Simulation summary

1. Fr2AuOH [P21/m, No. 11]: r2SCAN+rVV10 ΔEf -0.92 eV/atom
2. lead hafnium fluoride (PbHfF6) [Cmme, No. 67]: r2SCAN hole effective mass along the b axis 0.69 mₑ, hole eff. mass (c direction) 0.78 mₑ, hole effective mass along the a axis 7.4 mₑ
3. CaAg2GeSe4 [Pmn21, No. 31]: r2SCAN+rVV10 computed E_gap 1.31 eV
4. Heusler Ru2ZrSn: HSE06 computed E_gap 0.48 eV